| formula | space group | system | measured | method | remark | result |
|---|---|---|---|---|---|---|
| SnBeTe2 | No. 166 | 3 GPa | - | r²SCAN+D3(BJ) | - | electronic DOS in a window of about ±0.2 eV centered on the Fermi energy 0.242 states/eV per atom; Fermi velocity averaged over the Fermi surface 7.588 10⁵ m/s |
| MoTiTe4 | No. 123 | +0.75% (001) biaxial strain | - | vdW-DF-cx | - | electronic DOS in a window of about ±0.2 eV centered on the Fermi energy 1.144 states/eV per atom; spin polarization near E_F 1.87 %; largest atomic spin magnetic moment 1.247 μB |
| AgNiAsCl | No. 160 | +0.8% (0001) biaxial strain | - | PBE | - | electronic DOS in a window of about ±0.2 eV centered on the Fermi energy 0.641 states/eV per atom; Fermi velocity averaged over the Fermi surface 3.145 10⁵ m/s; strain energy per atom 0.412 meV/atom; mean biaxial stress (tension positive) 0.486 GPa |
| ordered Sn0.25Ge0.625Si0.125 | No. 156 | - | - | HSEsol | - | calculated energy band gap 0.00 eV |
| PtAgCu2 | No. 166 | under uniaxial strain of -1.6% in the [0001] direction | - | PBE | - | mean transverse strain ε_trans 0.441 % |
| Ta3CN2 | No. 194 | - | - | PBEsol | - | mass density 14.78 g/cc; average nearest-neighbor distance ⟨d_NN⟩ 2.226 Å; unit-cell parameter a 2.951 Å; unit cell dimension c 17.37 Å |
| ordered In0.5GaAl0.5O3 | No. 8 | +3% strain along [010], no Poisson relaxation | - | LDA | doubtful: it includes the strain energy of another functional's geometry | strain energy per atom 15.64 meV/atom |
| MgSiO3 | Cm | - | MgSiO3 (enstatite, Pbca): band gap 8.8 eV (300 K, normal-incidence specular reflectance) | HSE06@PBE | - | calculated direct band gap 3.438 eV |
| SnGeSi12 | No. 160 | -0.75% (0001) biaxial strain | - | PBEsol | - | cell volume per atom 20.9 A^3/atom |
| HfTiN2 | P-6m2 | - | - | SCAN | doubtful: it includes the strain energy of another functional's geometry | formation energy per atom -1.87 eV per atom |
| ScCo3P2 | P6/mmm | - | - | PBE | - | cell volume per atom 12.4 A^3/atom |
| Pt3In3Sn2 | Pmm2 | - | - | PBE | - | formation energy per atom -0.24 eV per atom |
| ordered In0.5Ga0.5N | No. 31 | -2% (001) biaxial strain | - | PBE | - | directional harmonic mean hole mass ⟨1/m_h*⟩⁻¹ 0.147 mₑ; strain energy per atom 11.16 meV/atom; mean biaxial stress (tension positive) -6.561 GPa |
| elpasolite Cs2LiLaCl6 | No. 225 | 1 GPa | - | PBEsol+D3(BJ) | - | lowest zone-center optical phonon frequency (negative if imaginary) 19.91 cm-1 |
| CoPd3 | Pm-3m | - | CoPd3 (phase not stated): ordered moment 2 μB (for Co, neutron diffraction) | PBEsol | - | spin polarization near E_F -64.99 %; largest atomic spin magnetic moment 2.036 μB |
| ordered Cd0.5Zn0.5SnO2 | No. 99 | 6 GPa | - | PBE+D3(BJ) | - | calculated direct band gap 0.653 eV |